Simulation summary

At the DFT-r2SCAN level, a vacancy–S defect pair (VAl–SN) in AlN (aluminum nitride) (charge -2, atom: S with 3 Al at 2.20 to 2.23 Å, part of the defect) shows a QTAIM atomic charge of S in the ground state of -1.60 e. At the r2SCAN on r2SCAN+rVV10 geometries level, an S atom (bonded to H and C, and to Hf of the surface; donating an H bond to O) of intact adsorbed EtSH on bare monoclinic HfO2(001) (coverage 0.95 per nm²) (remark: the surface is metastable, as it has a lower form; at best metastable, as a reacted form is lower) shows a Q_Bader of S (ground state) of -0.18 e, a Bader charge on S in the core-hole state, including the charge of the hole of -0.16 e and a Bader electrons gained by the adsorbate upon core-hole creation (overestimates the charge transfer) of 0.25. At the DFT-r2SCAN level, S at a vacancy trap on the Ti sublattice of TiSi2 (titanium disilicide) [Fddd] (4 Ti and 6 Si neighbouring S, after migration of one Si from its own sublattice to that of Ti) shows a q_Bader(S) of -1.10 e and a QTAIM atomic basin volume of S of 18.0 Å³. According to r2SCAN on r2SCAN+rVV10 geometries, an S atom (in C7H12HfNS; bonded to H and Hf; accepting an H bond from O, donating an H bond to O) of the adsorbed product of the step O-Hf(C5H5)(NMe2)2* + H2S → O-Hf(C5H5)(NMe2)(SH)* + HNMe2 (earlier: HfCp(NMe2)3 binds at O-H and loses NMe2 as HNMe2) on (101) surface of α-cristobalite SiO2 with a single-silanol density of 4.9 nm⁻² (adsorption density 0.61 nm⁻²) (remark: the product may have lower forms) has a Q_Bader of S (ground state) of -0.55 e, a Bader charge on S in the core-hole state, including the charge of the hole of -0.33 e and a Bader electrons gained by the adsorbate upon core-hole creation (overestimates the charge transfer) of 0.15. According to r2SCAN on r2SCAN+rVV10 geometries, a surface S atom (bonded to H and Zn, and to Hf of the adsorbate; 0.3 Å below the adsorbate-free surface's top heavy atom; one of 2 alike) beside the adsorbed product of the step S-H* + HfCl4 → S-HfCl3* + HCl on zinc-blende ZnS(110), with one H2S for each top Zn, a third of them split into SH and H (adsorption density 0.82 nm⁻²) (remark: the surface is metastable, as it has a lower form; the product may have lower forms) has a Q_Bader of S (ground state) of -0.53 e, a Bader charge on S in the core-hole state, including the charge of the hole of -0.36 e and a spread of the S 2p3/2 initial-state shifts across like atoms (highest minus lowest) of 0.12 eV. At the r2SCAN on r2SCAN+rVV10 geometries level, an S atom (in C2H5S; bonded to C, and to 3 Y of the surface) of the adsorbed product of the step OH* + EtSH → SEt* + H2O on hydroxylated bixbyite Y2O3(111) surface with 3.1 bridging OH groups per nm² (adsorption density 0.52 nm⁻²) (remark: the product may have lower forms) shows a Q_Bader of S (ground state) of -0.79 e, a Bader charge on S in the core-hole state, including the charge of the hole of -0.42 e and a Bader electrons gained by the adsorbate upon core-hole creation (overestimates the charge transfer) of 0.23. At the DFT-r2SCAN level, a C–C defect pair (CS–CS) in 2H-tungsten disulfide [P63/mmc] (2H polytype, at the measured lattice, charge -2, atom: S with 3 W at 2.39 to 2.42 Å, 3.2 Å from the defect) shows a QTAIM atomic charge of S in the ground state of -0.73 e and a change in S Bader charge relative to the perfect crystal of -0.04 e. At the r2SCAN on r2SCAN+rVV10 geometries level, an S atom (in C6H5S; bonded to C, and to 3 Mo of the surface) of reacted PhSH (split into C6H5S (on Mo) and H (on Mo)) on clean (110) surface of molybdenum (adsorption density 0.89 nm⁻²) (remark: other products may be lower) shows a Q_Bader of S (ground state) of -0.47 e, a Bader charge on S in the core-hole state, including the charge of the hole of -0.42 e and a Bader electrons gained by the adsorbate upon core-hole creation (overestimates the charge transfer) of 0.82. According to r2SCAN on r2SCAN+rVV10 geometries, an S atom (bonded to H and C, and to Ir of the surface) of intact adsorbed EtSH on clean (111) surface of iridium (adsorption density 0.98 nm⁻²) has a Q_Bader of S (ground state) of 0.13 e, a Bader charge on S in the core-hole state, including the charge of the hole of -0.08 e and a Bader electrons gained by the adsorbate upon core-hole creation (overestimates the charge transfer) of 0.67. At the DFT-r2SCAN level, N on S's site in 2H-MoS2 [P63/mmc] (2H polytype, at the measured lattice, charge -1, atom: S with 3 Mo at 2.41 Å and 1 N at 2.74 Å, 2.7 Å from the defect) shows a QTAIM atomic charge of S in the ground state of -0.62 e and a change in S Bader charge relative to the perfect crystal of 0.01 e. According to r2SCAN on r2SCAN+rVV10 geometries, an S atom (bonded to H and C, and to Ru of the surface; donating an H bond to O) of intact adsorbed MeSH on Ru(0001), with a quarter layer of O in hcp hollows (2×2) (coverage 0.99 per nm²) has a Q_Bader of S (ground state) of 0.03 e, a Bader charge on S in the core-hole state, including the charge of the hole of -0.11 e and a Bader electrons gained by the adsorbate upon core-hole creation (overestimates the charge transfer) of 0.61. At the r2SCAN on r2SCAN+rVV10 geometries level, an S atom (bonded to 2 C, and to Rh of the surface) of intact adsorbed thiophene on clean (111) surface of rhodium (adsorption density 1.01 nm⁻²) (remark: at best metastable, as a reacted form is lower) shows a Q_Bader of S (ground state) of 0.18 e, a Bader charge on S in the core-hole state, including the charge of the hole of -0.04 e and a Bader electrons gained by the adsorbate upon core-hole creation (overestimates the charge transfer) of 0.86.